Crystal & Symmetry & Theory & Result \\
\hline
barium calcium gallium oxide (BaCaGa4O8) & P-31m & r²SCAN & electric field gradient Vzz at Ba -1.61 ×10²¹ V/m²; EFG asymmetry (Ba) 0.00; magnitude of e²qQ/h at the Ba site 9.21 MHz; max. NQR freq. (Ba) 4.61 MHz; electric field gradient Vzz at Ca -2.25 ×10²¹ V/m²; EFG asymmetry (Ca) 0.00 \\
TiMoZn2 & P4/mmm & r²SCAN & electric field gradient Vzz at Ti 3.35 ×10²¹ V/m²; EFG asymmetry (Ti) 0.00; magnitude of e²qQ/h at the Ti site 20.0 MHz; max. NQR freq. (Ti) 4.29 MHz; electric field gradient Vzz at Mo -0.66 ×10²¹ V/m²; EFG asymmetry (Mo) 0.00 \\
Ti3Cu4Sn4 intermetallic & Immm & r²SCAN & electric field gradient Vzz at Cu -1.15 ×10²¹ V/m²; EFG asymmetry (Cu) 0.12; magnitude of e²qQ/h at the Cu site 6.13 MHz; max. NQR freq. (Cu) 3.07 MHz \\
potassium lutetium chloride (K3LuCl6) & R-3 & r²SCAN+rVV10 & electric field gradient Vzz at Lu -0.23 ×10²¹ V/m²; EFG asymmetry (Lu) 0.00; magnitude of e²qQ/h at the Lu site 19.0 MHz; max. NQR freq. (Lu) 4.07 MHz; electric field gradient Vzz at Cl 3.84 ×10²¹ V/m²; EFG asymmetry (Cl) 0.17 \\
Ta3Mo intermetallic & P2_1/m & r²SCAN & electric field gradient Vzz at Mo -0.85 ×10²¹ V/m²; EFG asymmetry (Mo) 0.50; magnitude of e²qQ/h at the Mo site 0.450 MHz; max. NQR freq. (Mo) 0.129 MHz \\
Ba2RuO5(OH) & Cm & r²SCAN & electric field gradient Vzz at Ba 8.32 ×10²¹ V/m²; EFG asymmetry (Ba) 0.88; magnitude of e²qQ/h at the Ba site 47.5 MHz; max. NQR freq. (Ba) 26.6 MHz; electric field gradient Vzz at Ru -11.2 ×10²¹ V/m²; EFG asymmetry (Ru) 0.76 \\
Rb2KHfOF5 & I4mm & r²SCAN & electric field gradient Vzz at Rb 2.79 ×10²¹ V/m²; EFG asymmetry (Rb) 0.94; magnitude of e²qQ/h at the Rb site 9.00 MHz; max. NQR freq. (Rb) 5.12 MHz; electric field gradient Vzz at K -1.13 ×10²¹ V/m²; EFG asymmetry (K) 0.00 \\
Ba2Rh6SnAs & R-3 & r²SCAN & electric field gradient Vzz at Ba -14.7 ×10²¹ V/m²; EFG asymmetry (Ba) 0.00; magnitude of e²qQ/h at the Ba site 83.9 MHz; max. NQR freq. (Ba) 41.9 MHz; electric field gradient Vzz at Rh -2.19 ×10²¹ V/m²; EFG asymmetry (Rh) 0.87 \\
potassium bismuth selenide (K8Bi2Se) & Immm & r²SCAN+rVV10 & electric field gradient Vzz at Bi -14.9 ×10²¹ V/m²; EFG asymmetry (Bi) 0.18; magnitude of e²qQ/h at the Bi site 152 MHz; max. NQR freq. (Bi) 25.2 MHz; electric field gradient Vzz at Se 7.24 ×10²¹ V/m²; EFG asymmetry (Se) 0.17 \\
Sc6Mg5Zn intermetallic & Cmmm & r²SCAN & electric field gradient Vzz at Zn 0.22 ×10²¹ V/m²; EFG asymmetry (Zn) 0.83; magnitude of e²qQ/h at the Zn site 0.640 MHz; max. NQR freq. (Zn) 0.174 MHz \\
Ba2Mg3Pt2 & C2/m & r²SCAN & electric field gradient Vzz at Ba -11.4 ×10²¹ V/m²; EFG asymmetry (Ba) 0.37; magnitude of e²qQ/h at the Ba site 65.3 MHz; max. NQR freq. (Ba) 33.4 MHz \\
La7Pt2Zn & P4/mbm & r²SCAN & electric field gradient Vzz at Zn 0.37 ×10²¹ V/m²; EFG asymmetry (Zn) 0.00; magnitude of e²qQ/h at the Zn site 1.08 MHz; max. NQR freq. (Zn) 0.324 MHz \\
rubidium sodium telluride (Rb3NaTe2) & Ibam & r²SCAN+rVV10 & electric field gradient Vzz at Na 0.23 ×10²¹ V/m²; EFG asymmetry (Na) 0.75; magnitude of e²qQ/h at the Na site 0.585 MHz; max. NQR freq. (Na) 0.318 MHz; electric field gradient Vzz at Te 6.68 ×10²¹ V/m²; EFG asymmetry (Te) 0.65 \\
Ca2Cu4Zn3Al intermetallic & P-4m2 & r²SCAN & electric field gradient Vzz at Ca 0.94 ×10²¹ V/m²; EFG asymmetry (Ca) 0.09; magnitude of e²qQ/h at the Ca site 0.923 MHz; max. NQR freq. (Ca) 0.198 MHz; electric field gradient Vzz at Al -1.33 ×10²¹ V/m²; EFG asymmetry (Al) 0.00 \\
AgZnAl2 & P2/m & r²SCAN & electric field gradient Vzz at Ag -4.55 ×10²¹ V/m²; EFG asymmetry (Ag) 0.04; electric field gradient Vzz at Zn -4.17 ×10²¹ V/m²; EFG asymmetry (Zn) 0.16; magnitude of e²qQ/h at the Zn site 12.3 MHz; max. NQR freq. (Zn) 3.68 MHz \\
lithium tetrabromogallate & P2_1/c & r²SCAN+rVV10 & electric field gradient Vzz at Li 0.036 ×10²¹ V/m²; EFG asymmetry (Li) 0.62; magnitude of e²qQ/h at the Li site 0.034 MHz; max. NQR freq. (Li) 0.018 MHz; electric field gradient Vzz at Ga 2.41 ×10²¹ V/m²; EFG asymmetry (Ga) 0.97 \\